Calculated properties

With r²SCAN, we obtain for CaIn4P4 (No. 186) (without spin polarization) a formation energy of -0.58 eV/atom.

With r2SCAN+D4, we obtain for HfTi2Se2S4 (No. 8) a formation energy of -1.53 eV/atom.